Calculated properties

Compound; Case; Functional; Remark; IR band intensity per simulation cell (electric field along the surface normal) [km/mol]
α-cristobalite SiO₂(101) with a single-silanol density of 4.9 nm⁻²; "band of the C-C stretch of CH2 bonded to two C (mixed with the bend of CH bonded to two C and Ir; the 4th highest in wavenumber of 4 such; one mode per cell) at the reacting site after the step O-H* + Ir(EtCp)(cod) → O-Ir(cod)* + EtCpH (cod = 1,5-cyclooctadiene), 1.6 nm² cell"; rev-vdW-DF2; "not checked against measurements; the product may have lower forms"; 0.8